Simulation summary

Calculations on a 2D sheet of orthorhombic ordered MoS1.5Se0.5 (Pmc21) (thickness of 2 layers) with LDA (remark: doubtful) yield a VBM depth below vacuum of 5.9 eV.
With AM05, we obtain for the (110) surface of Ti2WAl (Fm-3m) (4.5 Å film) (remark: doubtful: it includes the strain energy of another functional's geometry) a specific surface energy of 2.5 J m⁻².
Calculations on the (001) surface plane of tetragonal Mn4NbP2 (P42/mnm) (film thickness 5.4 Å) with r2SCAN yield a mean nearest-neighbour (NN) spacing of 2.235 Å, a film thickness measured between the outermost atomic centers of 3.910 Å and a shortest nearest-neighbor distance of 2.013 Å.
With PBEsol, we obtain for triclinic Ba2OPSbZn2 (P1) (remark: doubtful: it relaxed to a cell whose proportions differ from the given one's by over 8%) a CBM effective mass of 0.23 m_0.
With BEEF-vdW, we obtain for Ni3Co (P63/mmc) a formation energy per atom of 0.0 eV/atom.
With PBEsol, we obtain for CdZnS2 (P3m1) an a of 3.938 Å, a c of 6.531 Å, a crystallographic density Dx of 4.580 g cm⁻³, a mean nearest-neighbour (NN) spacing of 2.373 Å and an average distance from Cd to its 4 nearest neighbors of 2.492 Å.
Calculations on the (110) surface plane of tetragonal AsB2P (I-42d) (film thickness 11.5 Å) with HISS yield a calculated smallest valence-to-conduction band gap at the same k-point of 2.167 eV.
With GW (G₀W₀@r2SCAN), we obtain for the point defect B_{N} (site 2 of 2) in orthorhombic AgC4N3 (Ima2) (5.56% B-doped) (remark: doubtful) a calculated largest energy gap near the Fermi level of 2.795 eV.
Calculations on orthorhombic Bi2La3Te (Immm) with HSE06 yield a DOS near EF (about ±0.4 eV) of 0.328 states/eV per atom.
With r2SCAN, we obtain for the neutral point defect N_{i} in tetragonal Ag2CaGa2 (P4/nmm) (supercell of 30 atoms) a DOS near EF (about ±0.4 eV) of 0.372 states/eV per atom.
Calculations on the neutral point defect Va_{Pd} (site 2 of 2) in triclinic F5Pd2 (P-1) (supercell of 28 atoms) with r2SCAN yield a mean outward displacement of first-shell atoms from the defect site of 0.229 Å and a maximum displacement of a host atom from its unrelaxed position of 0.531 Å.
Calculations on a 2D sheet of monoclinic Ge2S2Se8Sn3 (Cm) (1 layer thick) with rVV10 (remark: doubtful: the gap is so narrow that the bands may be inverted) yield a hole conductivity effective mass (directional harmonic mean) of 0.417 m_0.